compound & case & functional & remark & result \\
\hline
a free-standing (100) film of 6 cation layers cut from antipolar orthorhombic (Pbca) HfO2 & indexed on a 10.0 × 5.2 × 5.0 Å cell, with 1 HCl taken up on each face per 26 Å² cell & r2SCAN on r2SCAN+rVV10 geometries & not checked against measurements; the bare film is only metastable & ΔE_ads per HCl vs. the bare slab (exothermic if negative) -2.059 eV \\
a free-standing (010) film of 6 cation layers cut from polar orthorhombic (Pca21) ZrO2 & polar axis c, with 1 × (O replaced by 2 Cl) on each face per 27 Å² cell & LDA on r2SCAN+rVV10 geometries & not checked against measurements; the bare film is only metastable & reaction energy ΔEr of the pristine film with HCl, releasing H2O, per O replaced by 2 Cl (negative if favourable) -1.787 eV \\